Simulation summary

rhombohedral barium tin telluride BaSnTe₂ [R3̄m, #166] was studied in r²SCAN+rVV10, where its DOS effective mass of electrons m_de equals 0.36 m₀, its lightest principal electron mass equals 0.21 m₀, its electron effective mass in the heaviest direction equals 1.42 m₀, its energy of the next band above the CBM at the same k-point, relative to the CBM equals 0.43 eV, its DOS effective mass m_d* for holes equals 0.80 m₀ and its m_h* along the lightest direction equals 0.49 m₀. Within r²SCAN+rVV10, BeCN2 [Pc] is found to have a DOS effective mass of electrons m_de of 1.11 m₀, a lightest principal electron mass of 0.30 m₀, an electron effective mass in the heaviest direction of 13.27 m₀, an energy of the next band above the CBM at the same k-point, relative to the CBM of 4.92 eV, a DOS effective mass m_d* for holes of 1.66 m₀ and a m_h* along the lightest direction of 0.38 m₀. Within DFT (r2SCAN), monoclinic cesium thallium chloride CsTlCl₂ [Pm, #6] is found to have a DOS effective mass of electrons m_de of 1.276 m₀, a lightest principal electron mass of 0.335 m₀, an electron effective mass in the heaviest direction of 6.655 m₀, an energy of the next band above the CBM at the same k-point, relative to the CBM of 1.68 eV, a DOS effective mass m_d* for holes of 0.801 m₀ and a m_h* along the lightest direction of 0.526 m₀. Within DFT (r2SCAN), tetragonal strontium bismuth tantalum oxide SrBi₂Ta₂O₉ [I4/mmm, #139] is found to have a DOS effective mass of electrons m_de of 1.09 m₀, a lightest principal electron mass of 0.34 m₀, an electron effective mass in the heaviest direction of 7.56 m₀, an energy of the next band above the CBM at the same k-point, relative to the CBM of 0.02 eV, a DOS effective mass m_d* for holes of 5.47 m₀ and a m_h* along the lightest direction of 2.98 m₀. Within r²SCAN+D4, rhombohedral GeTe₃Y [R3̄, #148] is found to have a DOS effective mass of electrons m_de of 2.80 m₀, a smallest vertical gap to the next band up among states near the conduction band edge of 0.75 eV, a lightest principal electron mass of 0.42 m₀, an energy of the next band above the CBM at the same k-point, relative to the CBM of 0.85 eV, a DOS effective mass m_d* for holes of 2.14 m₀ and a smallest energy separation to the next band among states near the valence band maximum of 0.00 eV. Within r²SCAN+rVV10, TlAlSe2 [I4/mcm] is found to have a DOS effective mass of electrons m_de of 0.306 m₀, a lightest principal electron mass of 0.178 m₀, an electron effective mass in the heaviest direction of 0.421 m₀, an energy of the next band above the CBM at the same k-point, relative to the CBM of 3.08 eV, a DOS effective mass m_d* for holes of 1.281 m₀ and a m_h* along the lightest direction of 0.401 m₀. Within DFT (r2SCAN), Zn3WN4 [P-43m] is found to have a DOS effective mass of electrons m_de of 3.20 m₀, a lightest principal electron mass of 1.10 m₀, an electron effective mass in the heaviest direction of 1.10 m₀, an energy of the next band above the CBM at the same k-point, relative to the CBM of 0.00 eV, a DOS effective mass m_d* for holes of 2.52 m₀ and a m_h* along the lightest direction of 1.13 m₀. triclinic I₃P₁₂Y [P1̄, #2] was studied in r²SCAN+rVV10, where its DOS effective mass of electrons m_de equals 0.39 m₀, its lightest principal electron mass equals 0.11 m₀, its electron effective mass in the heaviest direction equals 1.19 m₀, its energy of the next band above the CBM at the same k-point, relative to the CBM equals 0.27 eV, its DOS effective mass m_d* for holes equals 1.06 m₀ and its m_h* along the lightest direction equals 0.11 m₀. orthorhombic AsGa₂InP₂ [Imm2, #44] was studied in r²SCAN+rVV10, where its DOS effective mass of electrons m_de equals 0.10 m₀, its lightest principal electron mass equals 0.09 m₀, its electron effective mass in the heaviest direction equals 0.12 m₀, its energy of the next band above the CBM at the same k-point, relative to the CBM equals 0.44 eV, its DOS effective mass m_d* for holes equals 0.56 m₀ and its m_h* along the lightest direction equals 0.13 m₀. orthorhombic thallium barium oxide Tl₂BaO₄ [Pnma, #62] was studied in DFT (r2SCAN), where its DOS effective mass of electrons m_de equals 0.21 m₀, its lightest principal electron mass equals 0.18 m₀, its electron effective mass in the heaviest direction equals 0.27 m₀, its energy of the next band above the CBM at the same k-point, relative to the CBM equals 1.67 eV, its DOS effective mass m_d* for holes equals 12.89 m₀ and its m_h* along the lightest direction equals 3.34 m₀. tetragonal Cl₂SeZn₂ [P4̄m2, #115] was studied in r²SCAN+rVV10, where its DOS effective mass of electrons m_de equals 0.33 m₀, its lightest principal electron mass equals 0.21 m₀, its electron effective mass in the heaviest direction equals 3.65 m₀, its energy of the next band above the CBM at the same k-point, relative to the CBM equals 0.59 eV, its DOS effective mass m_d* for holes equals 2.30 m₀ and its m_h* along the lightest direction equals 0.48 m₀. Within r²SCAN+D4, orthorhombic tungsten oxide WO₃ [Cmcm, #63] is found to have a DOS effective mass of electrons m_de of 1.06 m₀, a smallest vertical gap to the next band up among states near the conduction band edge of 0.16 eV, a lightest principal electron mass of 0.20 m₀, an energy of the next band above the CBM at the same k-point, relative to the CBM of 0.20 eV, a DOS effective mass m_d* for holes of 5.72 m₀ and a smallest energy separation to the next band among states near the valence band maximum of 0.00 eV. In experiments on WO3 (P21/c), the electron mass is 0.9 m_e (298 K, approximate value). Within DFT (r2SCAN), tetragonal sodium bismuth fluoride NaBiF₄ [I4₁/a, #88] is found to have a DOS effective mass of electrons m_de of 3.78 m₀, a lightest principal electron mass of 0.86 m₀, an electron effective mass in the heaviest direction of 4.65 m₀, an energy of the next band above the CBM at the same k-point, relative to the CBM of 1.22 eV, a DOS effective mass m_d* for holes of 10.62 m₀ and a m_h* along the lightest direction of 2.97 m₀. cubic Cl₆Rb₂Se [Fm3̄m, #225] was studied in r²SCAN+rVV10, where its DOS effective mass of electrons m_de equals 1.36 m₀, its lightest principal electron mass equals 0.55 m₀, its electron effective mass in the heaviest direction equals 0.55 m₀, its energy of the next band above the CBM at the same k-point, relative to the CBM equals 1.19 eV, its DOS effective mass m_d* for holes equals 8.94 m₀ and its m_h* along the lightest direction equals 2.27 m₀. Within r²SCAN+rVV10, K2HgO2 [I4/mmm] is found to have a DOS effective mass of electrons m_de of 3.44 m₀, a lightest principal electron mass of 0.66 m₀, an electron effective mass in the heaviest direction of 13.29 m₀, an energy of the next band above the CBM at the same k-point, relative to the CBM of 2.10 eV, a DOS effective mass m_d* for holes of 7.68 m₀ and a m_h* along the lightest direction of 2.91 m₀. HfSb2S5 [C2/m] was studied in r²SCAN+rVV10, where its DOS effective mass of electrons m_de equals 2.68 m₀, its lightest principal electron mass equals 0.38 m₀, its electron effective mass in the heaviest direction equals 4.36 m₀, its energy of the next band above the CBM at the same k-point, relative to the CBM equals 0.20 eV, its DOS effective mass m_d* for holes equals 1.54 m₀ and its m_h* along the lightest direction equals 0.76 m₀. Within DFT (r2SCAN), CuAlCl4 [P-42c] is found to have a DOS effective mass of electrons m_de of 0.41 m₀, a smallest principal electron effective mass from r2SCAN of 0.40 m₀, an electron effective mass in the heaviest direction of 0.43 m₀, an energy of the next band above the CBM at the same k-point, relative to the CBM of 1.37 eV, a DOS effective mass m_d* for holes of 8.39 m₀ and a m_h* along the lightest direction of 11.26 m₀. Within r²SCAN+rVV10, trigonal Br₂CdS₃Sb₂ [P3̄m1, #164] is found to have a DOS effective mass of electrons m_de of 0.44 m₀, a lightest principal electron mass of 0.17 m₀, an electron effective mass in the heaviest direction of 9.44 m₀, an energy of the next band above the CBM at the same k-point, relative to the CBM of 1.04 eV, a DOS effective mass m_d* for holes of 7.85 m₀ and a m_h* along the lightest direction of 0.93 m₀. rhombohedral lithium tin nitride LiSnN [R3̄m, #166] was studied in r²SCAN+rVV10, where its DOS effective mass of electrons m_de equals 1.32 m₀, its lightest principal electron mass equals 0.40 m₀, its electron effective mass in the heaviest direction equals 0.60 m₀, its energy of the next band above the CBM at the same k-point, relative to the CBM equals 0.88 eV, its DOS effective mass m_d* for holes equals 15.43 m₀ and its m_h* along the lightest direction equals 0.59 m₀. Within DFT (r2SCAN), rhombohedral As₂BaO₈Pb₂ [R3̄m, #166] is found to have a DOS effective mass of electrons m_de of 2.37 m₀, a lightest principal electron mass of 0.62 m₀, an electron effective mass in the heaviest direction of 1.60 m₀, an energy of the next band above the CBM at the same k-point, relative to the CBM of 0.95 eV, a DOS effective mass m_d* for holes of 7.76 m₀ and a m_h* along the lightest direction of 2.30 m₀. Within r²SCAN+rVV10, trigonal O₂SeTl₆ [P31m, #157] is found to have a DOS effective mass of electrons m_de of 0.36 m₀, a lightest principal electron mass of 0.31 m₀, an electron effective mass in the heaviest direction of 0.53 m₀, an energy of the next band above the CBM at the same k-point, relative to the CBM of 0.42 eV, a DOS effective mass m_d* for holes of 1.07 m₀ and a m_h* along the lightest direction of 0.34 m₀. Within DFT (r2SCAN), orthorhombic thallium gold oxide TlAuO₂ [Cmcm, #63] is found to have a DOS effective mass of electrons m_de of 0.63 m₀, a lightest principal electron mass of 0.30 m₀, an electron effective mass in the heaviest direction of 1.40 m₀, an energy of the next band above the CBM at the same k-point, relative to the CBM of 1.56 eV, a DOS effective mass m_d* for holes of 4.70 m₀ and a m_h* along the lightest direction of 2.57 m₀. Within r²SCAN+rVV10, NaBaSb [P-62m] is found to have a DOS effective mass of electrons m_de of 0.46 m₀, a lightest principal electron mass of 0.17 m₀, an electron effective mass in the heaviest direction of 0.85 m₀, an energy of the next band above the CBM at the same k-point, relative to the CBM of 0.50 eV, a DOS effective mass m_d* for holes of 0.46 m₀ and a m_h* along the lightest direction of 0.16 m₀. rhombohedral lithium bismuth oxide Li₇BiO₆ [R3m, #160] was studied in DFT (r2SCAN), where its DOS effective mass of electrons m_de equals 0.54 m₀, its lightest principal electron mass equals 0.55 m₀, its electron effective mass in the heaviest direction equals 0.55 m₀, its energy of the next band above the CBM at the same k-point, relative to the CBM equals 3.47 eV, its DOS effective mass m_d* for holes equals 2.34 m₀ and its m_h* along the lightest direction equals 1.53 m₀. Within DFT (r2SCAN), Ba3Sc2O5Te [P4/mmm] is found to have a DOS effective mass of electrons m_de of 0.878 m₀, a lightest principal electron mass of 0.401 m₀, an electron effective mass in the heaviest direction of 0.817 m₀, an energy of the next band above the CBM at the same k-point, relative to the CBM of 1.75 eV, a DOS effective mass m_d* for holes of 5.092 m₀ and a m_h* along the lightest direction of 0.526 m₀. Within DFT (r2SCAN), PbB4O7 [Pmn21] is found to have a DOS effective mass of electrons m_de of 0.65 m₀, a lightest principal electron mass of 0.64 m₀, an electron effective mass in the heaviest direction of 0.68 m₀, an energy of the next band above the CBM at the same k-point, relative to the CBM of 1.05 eV, a DOS effective mass m_d* for holes of 1.92 m₀ and a m_h* along the lightest direction of 1.46 m₀. Within DFT (r2SCAN), trigonal lead vanadium oxide PbV₂O₆ [P3̄1m, #162] is found to have a DOS effective mass of electrons m_de of 7.64 m₀, a lightest principal electron mass of 1.36 m₀, an energy of the next band above the CBM at the same k-point, relative to the CBM of 0.81 eV, a DOS effective mass m_d* for holes of 0.62 m₀, a m_h* along the lightest direction of 0.58 m₀ and a maximum eigenvalue of the hole effective-mass tensor of 0.65 m₀. Within DFT (r2SCAN), rhombohedral As₂Se₃ [R3̄m, #166] is found to have a DOS effective mass of electrons m_de of 0.18 m₀, a lightest principal electron mass of 0.13 m₀, an electron effective mass in the heaviest direction of 0.38 m₀, an energy of the next band above the CBM at the same k-point, relative to the CBM of 0.37 eV, a DOS effective mass m_d* for holes of 0.28 m₀ and a m_h* along the lightest direction of 0.24 m₀. Experimentally, As2Se3 (phase not stated) has an electron mass of 0.36 m_e. InSiHS [Pmn21] was studied in r²SCAN+rVV10, where its DOS effective mass of electrons m_de equals 0.40 m₀, its lightest principal electron mass equals 0.27 m₀, its electron effective mass in the heaviest direction equals 1.00 m₀, its energy of the next band above the CBM at the same k-point, relative to the CBM equals 0.24 eV, its DOS effective mass m_d* for holes equals 0.97 m₀ and its m_h* along the lightest direction equals 0.16 m₀. tetragonal Ba₂F₂Mn₂OSe₂ [I4/mmm, #139] was studied in DFT (r2SCAN), where its DOS effective mass of electrons m_de equals 1.17 m₀, its lightest principal electron mass equals 0.73 m₀, its electron effective mass in the heaviest direction equals 8.54 m₀, its energy of the next band above the CBM at the same k-point, relative to the CBM equals 0.07 eV, its DOS effective mass m_d* for holes equals 5.77 m₀ and its m_h* along the lightest direction equals 1.68 m₀. monoclinic Br₂NbO₄Ta [P2₁/m, #11] was studied in r²SCAN+rVV10, where its DOS effective mass of electrons m_de equals 1.23 m₀, its lightest principal electron mass equals 0.30 m₀, its energy of the next band above the CBM at the same k-point, relative to the CBM equals 0.28 eV, its DOS effective mass m_d* for holes equals 3.60 m₀, its m_h* along the lightest direction equals 0.97 m₀ and its maximum eigenvalue of the hole effective-mass tensor equals 6.73 m₀. Within DFT (r2SCAN), monoclinic niobium oxide Nb₂O₅ [C2, #5] is found to have a DOS effective mass of electrons m_de of 2.05 m₀, a lightest principal electron mass of 0.84 m₀, an electron effective mass in the heaviest direction of 2.31 m₀, an energy of the next band above the CBM at the same k-point, relative to the CBM of 1.14 eV, a DOS effective mass m_d* for holes of 1.71 m₀ and a m_h* along the lightest direction of 0.52 m₀. In the lab, Nb2O5 (α) shows an electron mass of 4 m_e (oxygen-deficient, n-type, Seebeck effect).